First-principles data

## Y2NiSn6 in Cmmm
r²SCAN results
plasma frequency: 4.44 eV
rms Fermi velocity: 7.72 ×10⁵ m/s
resistivity times mean free path: 20.4 ×10⁻¹⁶ Ω m²
lowest plasma frequency: 2.43 eV
highest plasma frequency: 5.43 eV
resistivity times mean free path along best axis: 13.7 ×10⁻¹⁶ Ω m²

## La6In2NF in Fm-3m
r2SCAN+rVV10 results
formation energy: -1.3 eV per atom

## TeBr2 in P1
r2SCAN+rVV10 results
hole mass (at 8° from the normal to the bc plane): 0.80 m_e
hole mass (at 8° from [011]): 2.1 m_e
hole mass (at 15° from [01−1]): 2.8 m_e

## C2H6N2O2 in P2_1/c
r2SCAN+rVV10 results
nearest neighbours (H–O): 0.99 Å
nearest neighbours (H–N): 1.01 Å
nearest neighbours (C–H): 1.09 Å
nearest neighbours (C–O): 1.26 Å

## Ra2GdOsO6 in Fm-3m
HSE06 results
calculated least direct gap: 2.07 eV

## K3Ag2O4 in Cmcm
r²SCAN results
hole mass (along c): 3.1 m_e

## RbCaPO4 in P2_1/m
r2SCAN shifted to the HSE06 gap results
refractive index at 589 nm (along b): 1.59
refractive index at 589 nm (at 28° from c): 1.59
refractive index at 589 nm (at 11° from a): 1.61

## MgCu6Ga6 in Immm
r²SCAN results
nearest neighbours (Cu–Ga): 2.51 Å
nearest neighbours (Cu–Cu): 2.52 Å
nearest neighbours (Ga–Ga): 2.53 Å
nearest neighbours (Mg–Ga): 2.89 Å

## RhH in Fm-3m
r²SCAN results
permittivity at 633 nm (ε1): -13
permittivity at 633 nm (ε2): 20

## ScZrPd in Cmcm
r²SCAN results
colour CIELAB (L*): 81
colour CIELAB (a*): 0.00
colour CIELAB (b*): 4
colour CIELAB (C*): 4

## MnPd5In4 in P4/mmm
r²SCAN results
elastic constant (C11): 152 GPa
elastic constant (C12): 126 GPa
elastic constant (C13): 125 GPa
elastic constant (C33): 156 GPa
elastic constant (C44): 61.8 GPa
elastic constant (C66): 64.7 GPa

## La4Ga2O9 in P21/c
r2SCAN + spin-orbit coupling results
valence spin splitting: 0.00 meV
valence spin splitting coefficient α: 0.00 eV Å
conduction spin splitting: 0.00 meV
conduction spin splitting coefficient α: 0.00 eV Å